First-principles data

Crystal; Symmetry; System; Theory; Remark; Result
VTaC2; P4/mmm; neutral C vacancy (next to 4 Ta and 2 V), 32-atom cell, from the pure elements; GGA-PBE; doubtful: it includes the strain energy of another functional's geometry; E_form 0.52 eV
Ba2TiNbO6; P4/mmm; -; GGA-PBEsol; -; bulk modulus B0 180 GPa